According to ωB97M-V//ωB97X-D3(BJ), gaseous Rh(Me-amd)2 (name: bis(N,N'-dimethylacetamidinato)rhodium) has a Rh 4d share of the orbital emptied by vertical ionization of 78 %, a Rh 5s share of the orbital emptied by vertical ionization of 16 %, a N 2p share of the orbital emptied by vertical ionization of 4 % and a root-mean-square radius of the orbital emptied by vertical ionization of 1.2 Å.

At the ωB97M-V//ωB97X-D3(BJ) level, gaseous Rh(allyl)(CO)3 (name: (allyl)tricarbonylrhodium) shows a Rh 4d share of the orbital emptied by vertical ionization of 55 %, a C 2p share of the orbital emptied by vertical ionization of 20 %, a C 2s share of the orbital emptied by vertical ionization of 12 %, a O 2p share of the orbital emptied by vertical ionization of 6 %, a share of the orbital emptied by vertical ionization that lies outside the free atoms' occupied shells of 4 % and a root-mean-square radius of the orbital emptied by vertical ionization of 1.6 Å.